{"compound": "gas-phase dissociative electron attachment e⁻ + GeHEt3 → GeEt3⁻ + H", "method": "PBE0-D3(BJ)//ωB97X-D3(BJ)", "remark": "not checked against measurements", "thermochemical reaction threshold ΔE(0 K) [eV]": 2.29}